Experiment gives unstrained NTi (rock-salt (B1), Fm-3m) a band gap of 0 eV (a metal, no gap). DFT (PBE) gives rocksalt NTi (space group Fm-3m, cubic) ((001) plane strained biaxially by +1.2%) a calculated bandgap of 0.00 eV.
WC gives CuPt (space group Amm2, orthorhombic) an electronic density of states near the Fermi level (within about 0.2 eV) of 0.827 states/eV per atom and an average Fermi velocity of 4.513 10⁵ m/s.
PBE+D3(BJ) gives Ga8Se5S3 (space group Cm) a calculated smallest direct gap of 1.040 eV.
PBE+U gives Mn3Ta4O12F2 (space group R-3m) a cell volume per atom of 13.4 Å³/atom.
DFT (PBEsol) gives Ir6NiPt (space group P-6m2, hexagonal) a density of 21.04 g/cc, a mean NN distance of 2.675 Å, a lattice parameter along the a axis of 5.411 Å, a unit-cell parameter c of 4.380 Å and an Ir-site bond length averaged over the 12 nearest neighbours of 2.699 Å.
HSE06@PBE gives PtS4Zr (space group P2/c, monoclinic) (pressurized to 4 GPa) a calculated smallest direct gap of 1.031 eV.
hybrid DFT (HSE06) gives InS2SbTe (space group Imm2, orthorhombic) a calculated smallest direct gap of 0.618 eV.
RPBE predicts that Co4Fe3Ni2Si3 (space group P-3m1, trigonal) ((0001) plane strained biaxially by +2%) has an electronic density of states near the Fermi level (within about 0.4 eV) of 0.801 states/eV per atom, a spin polarization around the Fermi energy of -49.10 % and a largest single-site spin moment (m_max) of 2.927 μ_B.
DFT (PBEsol) predicts that Bi2PbSi (space group P3m1, trigonal) has an average Fermi velocity of 6.932 10⁵ m/s.
DFT (PBEsol) predicts that Nd2O6VZn (space group P4/mmm, tetragonal) has a cell volume per atom of 11.4 Å³/atom.
DFT (r2SCAN) predicts that CaF2 (space group P4/mmm) has a relative energy E_rel (reference: Pnma structure) of 213.4 meV/atom.
optB88-vdW gives GeSi11 (space group Cm, monoclinic) ((001) plane strained biaxially by +3.6%, remaining dimensions unchanged) a CBM effective mass of 0.29 m0.
DFT (PBEsol) predicts that Heusler TiFe2Sn (space group Fm-3m) (-1% biaxial strain in the (001) plane) has a density of 8.805 g/cc, a mean NN distance of 2.574 Å, a smallest first-neighbour distance of tin of 2.574 Å, a distance from Sn to its farthest first-shell neighbor of 2.574 Å and an out-of-plane strain ε⊥ for the (001) orientation of 0.765 %.
r2SCAN+SOC predicts that TiTa (space group Cmmm) has a formation energy per atom of 0.07 eV atom⁻¹.
r2SCAN+rVV10 gives 1T-HfSe2 (space group P-3m1) (+0.5% biaxial strain in the (0001) plane) a softest optical mode frequency at q = 0 (negative if unstable) of 104.8 cm-1.
DFT (PBEsol) gives In4GaAlP6 (space group P3m1) a formation energy per atom of -0.26 eV atom⁻¹.